Computed values

Ca2Rh3Ga (R-3m); r2SCAN meta-GGA; wavelength of the reflectance dip: 720 nm; reflectance at the dip: 59 %
CaTl2CsCl5 (Immm); r²SCAN+rVV10 shifted to the HSE06 gap; optical absorption edge at 1 μm⁻¹ (direct transitions only): 5.01 eV; calculated absorption onset relative to the band gap: 0.03 eV; optical absorption edge at 10 μm⁻¹ (direct transitions only): 5.44 eV; linear absorption coefficient (direct transitions, 589 nm): 0.00 per μm; ideal PCE at 0.5 μm absorber thickness (direct transitions only): 0.0 %
In2Cu2O5 (P2/c); r²SCAN+U; net magnetic moment μ: 0.0 μB per atom
Th2LaK3Te6 (C2/m); r²SCAN+rVV10; density of states at the Fermi level: 0.59 per eV per atom
PaIn2Ba3O9 (P-3m1); r2SCAN meta-GGA; Pa 6d orbital occupancy per atom: 1.8; protactinium 6d band centre (filled states only, Fermi level at zero): -2.97 eV; Pa 5f orbital occupancy per atom: 1.6; protactinium 5f band centre (filled states only, Fermi level at zero): -1.83 eV; O 2p orbital occupancy per atom: 4.9; oxygen 2p band centre (filled states only, Fermi level at zero): -1.70 eV
CdTlIBr2 (P2_1/m); r²SCAN+rVV10; me*: 0.54 m0
Fr2Th(AsO4)2 (I41/amd); r2SCAN meta-GGA; dNN(As–O): 1.69 angstrom; dNN(Th–O): 2.38 angstrom; dNN(Fr–O): 3.06 angstrom
Pt2Ag3LiO6 (C2/m); HSE06 hybrid DFT; calculated Eg^dir: 2.72 eV; calculated band gap including spin-orbit coupling: 2.35 eV; calculated SOC-corrected minimum direct gap: 2.73 eV
Fr2Pu3O14Te2 (P-1); r²SCAN+U; magnetization: 0.17 T
TlCsSeO3 (P-3m1); r²SCAN shifted to the HSE06 gap; optical absorption edge at 1 μm⁻¹ (direct transitions only): 3.95 eV; calculated absorption onset relative to the band gap: 0.11 eV; optical absorption edge at 10 μm⁻¹ (direct transitions only): 4.24 eV; linear absorption coefficient (direct transitions, 589 nm): 0.00 per μm; ideal PCE at 0.5 μm absorber thickness (direct transitions only): 0.1 %
SnScAgSe4 (Imma); r²SCAN+rVV10; reflectivity at 450 nm: 32 %; reflectivity at 550 nm: 32 %; reflectivity at 633 nm: 29 %; reflectivity at 650 nm: 29 %
PtMnBa2O6 (P-3m1); r²SCAN+U shifted to the HSE06 gap; optical absorption edge at 1 μm⁻¹ (direct transitions only): 3.60 eV; calculated absorption onset relative to the band gap: 0.06 eV; optical absorption edge at 10 μm⁻¹ (direct transitions only): 4.07 eV; linear absorption coefficient (direct transitions, 589 nm): 0.00 per μm; ideal PCE at 0.5 μm absorber thickness (direct transitions only): 0.9 %
C14H8N2O8 (P-1); r²SCAN+rVV10; conduction-band density-of-states effective mass: 5.5 m0; Nc at 300 K: 3.2e+20 cm⁻³; E_CB2 − E_CB1: 1.07 eV; effective mass (holes): 2.7 m0; hole DOS mass mdh: 8.2 m0; NV (300 K): 5.9e+20 cm⁻³
PtNi2Cr (P4/mmm); r2SCAN meta-GGA; ε2 at 3 eV excluding the intraband (Drude) term: 17; ε2 at 5 eV excluding the intraband (Drude) term: 5.8
PdNiSb6 (C2/m), antimony-121 Mössbauer spectra; r²SCAN+rVV10; mean IS (vs. InSb): -1.56 mm/s
MnCa2H6 (Fm-3m); r2SCAN meta-GGA; calculated bandgap: 0.6 eV